Computed values

With r2SCAN+rVV10, we obtain for the TaI₂Cl₂(011) surface (Immm, orthorhombic) a surface energy of 0.13 J/m2.
With r²SCAN, we obtain for the AgBiOSe(100) surface (P4/nmm, tetragonal) a surface energy of 0.51 J/m2.
With r2SCAN+rVV10, we obtain for the CaLa₂Te₄(213) surface (I4̄2d, tetragonal) a surface energy of 0.66 J/m2.
With r²SCAN, we obtain for the CsSbTeO₆(013) surface (Imma, orthorhombic) (remark: may be polar) a surface energy of 1.24 J/m2.
Calculations on the Cs₂CdSnTe₄(130) surface (I4̄, tetragonal) with r²SCAN yield a surface energy of 0.25 J/m2.
Calculations on the GdZnGa₃(111) surface (Pm3̄m, cubic) with r2SCAN+rVV10 yield a surface energy of 0.96 J/m2.
Calculations on the MgHgSnSiP₄(121) surface (I4̄, tetragonal) with r²SCAN yield a surface energy of 0.79 J/m2.
With r2SCAN+rVV10, we obtain for the CuPt-ordered GaAlAs₂(011̄5) surface (remark: may be polar) a surface energy of 1.18 J/m2.